| formula | space group | case | method | remark | result | measured |
|---|---|---|---|---|---|---|
| WPb2 | P6222 | - | PW91 | - | density of states within about 0.2 eV of the Fermi level 0.688 states/eV per atom | - |
| monoclinic SnGe$_{2}$Si$_{3}$N$_{8}$ | C2, no. 5 | - | SevenNet-l3i5 (machine-learned potential) | - | lowest optical phonon at the zone centre (negative if imaginary) 119.3 cm⁻¹ | - |
| hexagonal CdZnSe$_{2}$ | P6$_{3}$mc, no. 186 | keeping the HgZnSe$_{2}$ lattice | DFT (PBEsol) | - | lowest optical phonon at the zone centre (negative if imaginary) 30.83 cm⁻¹ | - |
| VN | P63/mmc | - | PET-OMAD-S (machine-learned potential) | - | energy of formation -1.30 eV/atom | VN (Fm-3m): formation enthalpy = -52 kcal/mol (298 K) |
| orthorhombic W$_{2}$MoS$_{9}$ | Cmmm, no. 65 | pressurized to 3 GPa | GFN1-xTB (tight binding) | - | density of states within about 0.4 eV of the Fermi level 0.299 states/eV per atom | - |
| trigonal GaAlSb$_{2}$ | P3m1, no. 156 | -0.5% (10$\bar{1}$0) biaxial strain | DFT (r2SCAN) | - | calculated smallest direct gap 0.768 eV | - |
| Li2TaNbO6 | Fm-3m | at 10 GPa | mBJ | doubtful | hole mass (harmonic mean over directions) 1.797 m_e | - |
| Ti2CrPt | Fm-3m | on the lattice of Ti2MoPt | DFT (PBEsol) | - | mean Fermi velocity 2.650 10⁵ m/s; shear modulus (Hill average) 63.52 GPa; Young's modulus (Hill average) 168.2 GPa; elastic constant C11 288.0 GPa; elastic constant C12 94.71 GPa; elastic constant C44 47.67 GPa | - |